{"formula": "adsorbed CH₂OH on Rh(111) with preadsorbed Cl at 7.0 atoms/nm²", "case": "slab cell with a surface area of 1.01 nm²", "xc": "rev-vdW-DF2", "total net Bader charge summed over the adsorbate atoms [e]": 0.02, "change in work function due to adsorption [eV]": 0.01, "maximum harmonic vibrational wavenumber of the adsorbate [cm⁻¹]": 3088}
{"formula": "a-HfO₂ surface, no adsorbates", "case": "etch step CHF3(g) → CF2 (near the surface, with no covalent bond to it) + F (on 1 Hf) + H (on 1 O) (CHF3 breaking its C-F bond), 1.19 nm² slab cell", "xc": "transition-state theory on HSE06-D3(BJ)//r2SCAN+rVV10", "remark": "not checked against measurements; one patch of a glass that a learned potential made", "common logarithm of the reaction frequency per free site in s⁻¹ at 250 °C, gas supplied at 1 Torr": 3.9, "common logarithm of the reaction frequency per free site in s⁻¹ at 600 °C, gas supplied at 1 Torr": 3.4, "log10 k (k in s⁻¹) at 25 °C, starting from the adsorbed state": 4.5, "log10 k (k in s⁻¹) at 250 °C, starting from the adsorbed state": 8.1, "log10 k (k in s⁻¹) at 600 °C, starting from the adsorbed state": 10.0}